When ordered FeNi$_{2}$Mg$_{0.5}$Hg$_{0.5}$N (space group I4/mmm, No. 139) is calculated with LDA (remark: doubtful: it includes the strain energy of another functional's geometry), the formation energy from the elements is -0.22 eV/atom. When ordered ZrSi$_{0.75}$Ge$_{1.25}$ (space group Cm, No. 8) is calculated with GGA-PBEsol, the formation energy from the elements is -0.71 eV/atom.